## Au1 Pd2 Zr2 (space group Cmcm)
BEEF-vdW results
remark: doubtful: it includes the strain energy of another functional's geometry
heat of formation: -0.6 eV/atom

## Sc3SiN (space group P4/mbm), (100) surface, 6.0 Å film
PET-OMAD-S (machine-learned potential) results
E_surf: 1.3 J m⁻²

## Al1 Au1 Ta2 (space group P4/mmm)
r2SCAN results
calculated band gap: 0.0 eV

## Al4 Co2 Rh1 (space group R-3m)
PET-OMat-S (machine-learned potential) results
G_VRH: 78.83 GPa
VRH Young's modulus: 199.8 GPa
elastic stiffness constant C11: 261.7 GPa
elastic stiffness constant C12: 94.68 GPa
elastic stiffness constant C13: 83.27 GPa
elastic stiffness constant C33: 242.2 GPa

## Hf15 Nb1 Rh4 Zn4 (space group I4mm)
HISS results
D(E) averaged from about 0.4 eV below to about 0.4 eV above EF: 0.445 states/eV per atom

## Ag2 O4 Si1 Zn1 (space group Pc)
TPSSh results
calculated largest energy gap near the Fermi level: 1.511 eV
calculated occupied-unoccupied gap: 1.511 eV

## Ba1 Co1 Cu1 F6 (space group C2), (100) slab, 11.2 Å slab
HSE06 results
electron affinity (EA): 5.0 eV

## silicon(IV) oxide (SiO2) (space group C2/c), Re substitutional on Si (site 1 of 2), site fraction 1/18
LDA results
remark: doubtful: it includes the strain energy of another functional's geometry
ΔE_sub: 8.3 eV

## Ba1 Ge1 Ir1 (space group P4/nmm), (100) slab, 8.4 Å slab
r2SCAN results
remark: doubtful
D(E) averaged from about 0.2 eV below to about 0.2 eV above EF: 0.430 states/eV per atom

## F5 Rb2 Ti1 (space group Immm)
SevenNet-l3i5 (machine-learned potential) results
lowest optical phonon frequency at Γ (imaginary shown as negative): 64.98 1/cm

## Co1 Ir2 Ni1 (space group P4/mmm)
PBEsol results
D(E) averaged from about 0.4 eV below to about 0.4 eV above EF: 1.468 states/eV per atom
spin polarization around the Fermi energy: -14.78 %
maximum local spin moment: 1.103 μ_B

## Mo1 P4 Ta1 W2 (space group P3m1), Sb substitutional on P (next to 3 Mo and 3 W), site fraction 1/16
r2SCAN results
ΔE_sub: 3.0 eV